We ran DD-PBE0 on HSE06 geometries on a defect pair of a substitutional zirconium impurity at the lanthanum site and an oxygen self-interstitial (Zr_La–O_i) in A-La2O3 (charge 0, spin 1/2, about Cs symmetry, nucleus: La with 7 O at 2.28 to 2.78 Å, 5.51 Å from the atom with the most spin) (remark: this charge is never the stable one; the isotropic part lacks core polarization) and found that its isotropic part of the ¹³⁹La hyperfine tensor is 4.23 MHz and its anisotropic HF constant b of ¹³⁹La (defined by A∥ = a + 2b) is 0.60 MHz.